MgHfPd2 (Fm-3m), +3% biaxial strain in the (111) plane by DFT-r2SCAN (remark: without LO-TO splitting) → highest Γ-point phonon frequency 278 cm^-1
Pd10ZnAg (C2/m) by DFT-r2SCAN (remark: without LO-TO splitting) → highest Γ-point phonon frequency 221 cm^-1